Crystal  Space group  System  Theory  Remark  Result
amorphous Ga-Zn-O with Ga:Zn = 1:2  -  O atom (bonded to 1 Ga and 2 Zn; to 1 Ga and 3 Zn without the defect; 2.76 Å from the defect) at interstitial H (charge -1; as a hydroxyl; nearest metals Ga at 2.4 Å, Zn at 2.5 Å, Zn at 2.5 Å, Zn at 2.6 Å and Zn at 3.0 Å)  r²SCAN  not checked against measurements; a learned potential made the glass; it may ionize in a larger cell; metals trap two of the electrons, and in HSE06 such forms are almost never as stable as charge +1; without the cell's charged background, about 0.2 eV higher per unit of positive charge; with the core hole its sign may differ  O 1s BE shift (initial state only) vs. mean O BE of the defect-free film -0.31 eV; change in the atom's initial-state O 1s binding energy on introducing the defect -0.49 eV
anatase TiO2  I41/amd  Mg on the Ti site  HSE  the host's gap is unsure  E(4+/3+) - E_VBM 0.74 eV; E_CBM - E(4+/3+) 2.94 eV; E(3+/+) - E_VBM 0.74 eV; E_CBM - E(3+/+) 2.94 eV
Ge(110) surface with all other sites capped by H  -  band of the Ge-H stretch of GeH bonded to three Ge (2 modes per cell) at the reacting site after the step SiH3CH3(g) → SiH2CH3* + H* (at two bonded surface atoms (bare Ge and bare Ge)), cell area 1.4 nm²  r2SCAN+rVV10  not checked against measurements; this method's intensities are noisy on Si and Ge, and weak ones by twofold or more; the product may have lower forms  surface-normal component of the infrared intensity per cell 29 km/mol
OH/H-terminated Si(100)-(2×1) (one of each per dimer, all OH on the same side of the dimer row)  -  band of the bend of SiH bonded to three Si (2 modes per cell) at the reacting site before the step O-H* + HfCl4 → O-HfCl3* + HCl, cell area 1.2 nm²  GGA-PBEsol  not checked against measurements  surface-normal component of the infrared intensity per cell 0.1 km/mol
the aqueous cleavage of the Si-N bond of Si(OSiH3)3-NHSiH3 (a cluster model of silicon oxynitride) by HF2⁻  -  3 further explicit waters, etchant at 1 mol/L, associative path  B3LYP-D4/C-PCM  this method missed its lab check; ωB97M-V's Si-N barriers are far below those from measured etch rates  free-energy increase ΔG at 25 °C between the two states identified by ωB97M-V as setting the barrier 61.4 kJ mol⁻¹
gaseous methanethiol (MeSH)  -  S atom (bonded to H and C), isolated molecule  PBEsol ΔSCF on r2SCAN+rVV10 geometries  -  EB(S 2p3/2) (E_vac = 0, calibrated to one experimental line) 169.50 eV; XPS chemical shift of S 2p3/2 vs. S bonded to 2 H in H2S(g) -0.70 eV
amorphous HfO2 with 6.7 OH per nm², after adsorbing 0.8 HCl per nm²  -  removal of one surface atom as H2O(g), 1.20 nm² cell  RPBE//r2SCAN+rVV10  not checked against measurements; a rebuilt layer, which a real surface needn't reach; an upper bound; one patch of a glass that a learned potential made  lowest removal energy found among the sites, with any ligands supplied by the surface 0.84 eV
gas-phase reaction Ba(NEt2)2 → Ba(NEt2) + NEt2  -  -  a collision-limit estimate on ωB97M-V//PBE0-D3(BJ)  not checked against measurements  log10 of the upper-bound first-order rate constant (s⁻¹) in the high-pressure limit at 200 °C -10.5; log10 of the upper-bound first-order rate constant (s⁻¹) in the high-pressure limit at 300 °C -5.2; log10 of the upper-bound first-order rate constant (s⁻¹) in the high-pressure limit at 400 °C -1.5
InGaZnO4 in the amorphous state  -  O atom (bonded to 2 In and 2 Zn; 2.81 Å from the defect) at an O vacancy holding one H (charge -1; as H on metal; the missing O was bonded to 3 In and 1 Ga; nearest metals Ga at 1.5 Å, Zn at 1.9 Å, Ga at 2.2 Å, Zn at 3.2 Å and Ga at 3.3 Å)  r²SCAN  not checked against measurements; a learned potential made the glass; metals trap two of the electrons, and in HSE06 such forms are almost never as stable as charge +1; without the cell's charged background, about 0.2 eV higher per unit of positive charge; with the core hole its sign may differ  O 1s BE shift (initial state only) vs. mean O BE of the defect-free film -0.62 eV; change in the atom's initial-state O 1s binding energy on introducing the defect -0.06 eV
acid hydrolysis of the Si–N bond in the silicon nitride cluster model Si(NH2)2(OH)-NH2 by H3O⁺ in aqueous solution  -  1 M etchant, 3 more waters treated explicitly, associative channel  DLPNO-CCSD(T)/CBS//B3LYP-D4 plus ωB97M-V/SMD solvation  this method missed its lab check; the change with temperature is unreliable; ωB97M-V's Si-N barriers are far below those from measured etch rates  base-10 logarithm of the per-bond Eyring rate in s⁻¹ at 80 °C and an etchant concentration of 1 mol L⁻¹ 7.5; base-10 logarithm of the per-bond Eyring rate in s⁻¹ at 160 °C and an etchant concentration of 1 mol L⁻¹ 8.7
4H-SiC  P63mc  Ba on Si's site, on the 2a site with 4 C neighbours at a mean 1.88 Å  DD-RSH-CAM  -  E_ZPL (electron capture, initial charge 0) 1.72 eV; Franck–Condon shift for electron capture at charge 0 0.40 eV; average phonon energy for electron capture in charge state 0 71 meV; lower bound on the Huang–Rhys factor S for electron capture in charge state 0 5.6; classical nonradiative multiphonon (NMP) barrier for electron capture in charge state 0 1.07 eV; luminescence band maximum for radiative capture of an electron by the defect with charge 0 1.32 eV
gas-phase dissociative ionization e⁻ + Rh(hfac)(CO) → Rh(CO) + hfac⁺ (rearranged) + 2 e⁻  -  hfac: hexafluoroacetylacetonato  PBE0-D3(BJ)//ωB97X-D3(BJ)  not checked against measurements  thermochemical threshold at 0 K 13.71 eV